1. zinc blende AlN co-doped with 8.33% Sr and 8.33% Hf on the cation sites, zero stress, one Al₄₀Sr₄Hf₄N₄₈ special quasirandom structure (SQS): DFT-LDA (remark: the same calculation in HSE06 missed its lab check) calculated band gap Eg (counting any defect levels) 1.93 eV
2. (Mg, Ge)-codoped AlN in the rocksalt structure (4.17% and 4.17% of cation sites, respectively), zero stress, one Al₄₄Mg₂Ge₂N₄₈ special quasirandom structure (SQS): DFT-LDA (remark: the same calculation in HSE06 missed its lab check) calculated band gap Eg (counting any defect levels) 3.03 eV
3. Hf₀.₇₅Zr₀.₂₅O₂:Y (Pca2₁, 12.5% cation-site substitution, 3.12% of O sites vacant for charge balance), zero stress, one Hf₂₁Zr₇Y₄O₆₂ SQS supercell, best unconstrained minimum-energy path found for switching 32 f.u.: HSE06 on r2SCAN+rVV10 geometries calculated band gap Eg (at the transition state) 5.51 eV
4. tetragonal P42/nmc HfO₂ with Sc and V substituting 6.25% and 6.25% of the cations, respectively, zero stress, one Hf₂₈Sc₂V₂O₆₄ special quasirandom structure (SQS): r²SCAN (remark: not checked against measurements; the tetragonal cell is distorted, and is tetragonal only on average) calculated band gap Eg (counting any defect levels) 2.71 eV
5. perovskite-type CaTiO₃ co-doped on the Ca sublattice with 1 La and 1 Na per 8 formula units, unstressed, most stable arrangement identified, Pm space group: HSE06 on r2SCAN+rVV10 geometries (remark: not checked against measurements) calculated band gap Eg 3.97 eV
6. GaS/Ga₂Te₃ heterobilayer with polar α-In₂Se₃-type Ga₂Te₃, 30°-twisted 2×2-on-√3×√3 heterostructure, misfit strain in the polar layer, its octahedral side in contact, its dipole directed away from GaS: optB86b-vdW (remark: not checked against measurements) calculated band gap Eg 0.22 eV
7. Tm:HfO₂ in the antipolar Pbca phase, 6.25 cation% Tm, with compensating V_O on 1.56% of O sites, zero stress, one Hf₃₀Tm₂O₆₃ special quasirandom structure (SQS): HSE06 on r2SCAN+rVV10 geometries (remark: not checked against measurements; 4f levels left out) calculated band gap Eg (counting any defect levels) 5.44 eV
8. GaSe/Al₂Se₃ heterobilayer with polar α-In₂Se₃-type Al₂Se₃, 1×1 on 1×1, polar layer lattice-matched by strain and polarized toward GaSe, contact on its tetrahedral side: rev-vdW-DF2 (remark: not checked against measurements) calculated band gap Eg 0.90 eV
9. zinc blende Al0.67Sc0.33N with Zn on 2.08% of the cation sites and Hf on 2.08% of the cation sites, stress-free, one quasi-random Al30Sc16HfZnN48 cell: HSE06 on r2SCAN+rVV10 geometries (remark: this method missed its lab check) calculated band gap Eg (counting any defect levels) 3.52 eV
10. layered hexagonal (held flat) AlN with Mg on 8.33% of the cation sites and Ti on 8.33% of the cation sites, clamped to the wurtzite phase's (0001) plane at +2% biaxial strain, one quasi-random Al40Mg4Ti4N48 cell: r²SCAN (remark: the same calculation in HSE06 missed its lab check) calculated band gap Eg (counting any defect levels) 1.35 eV
11. Hf₀.₅Zr₀.₅O₂:Ga (Pca2₁, 12.5% cation-site substitution, 3.12% of O sites vacant for charge balance), film constrained in plane to the (001) net of the polar phase, biaxially strained by -2%, own lowest-energy orientation, alloy modeled by one Hf₁₄Zr₁₄Ga₄O₆₂ SQS: HSE06 on r2SCAN+rVV10 geometries (remark: not checked against measurements) calculated band gap Eg (counting any defect levels) 5.42 eV
12. ZB AlN:Ca (Ca on 12.5% of cation sites, compensating V_N on 4.17% of N sites), zero stress, one Al₄₂Ca₆N₄₆ special quasirandom structure (SQS): DFT-LDA (remark: the same calculation in HSE06 missed its lab check) calculated band gap Eg (counting any defect levels) 1.00 eV